First-principles data

At the r2SCAN+rVV10 level, the etch step H(g) → H (on the site's own Si), with the surface's Si-Si (the named bond) parted (the first reaction of H• near the Si-Si back bond of (*Si)2SiCl2; once the site has reacted with 1 Cl2) on Si(111) terminated with one Cl per outermost Si atom (periodic surface cell, 1.15 nm² in area) (remark: an adsorbed atom starts beneath the surface; includes the strain of a crowded layer) shows a Si-H distance at the transition state (a bond that the reaction forms) of 2.71 Å and a lower bound on the transition state's imaginary frequency of 273 cm-1. According to r2SCAN+rVV10, the reaction C3H9Si* + H2 → C3H10Si + H* at a full inhibitor layer of (dimethylamino)trimethylsilane (bound by SiMe3(NMe2) + H* → SiC3H9* + C2H7N; 2.8 per nm²) on amorphous SiO2 with 4.1 OH per nm² (1.45 nm² cell) (remark: one patch of a glass that a learned potential made; the slab has a lower form) has a Si-H distance at the transition state (a bond that the reaction forms) of 1.72 Å, a H-O distance at the transition state (a bond that the reaction forms) of 1.26 Å, a H-H distance at the transition state (a bond that the reaction breaks) of 0.95 Å, a Si-O distance at the transition state (a bond that the reaction breaks) of 2.10 Å, a lower bound on the transition state's imaginary frequency of 1001 cm-1 and a zero-point correction to the transition-state energy (relative to the separated reactants) of 0.10 eV.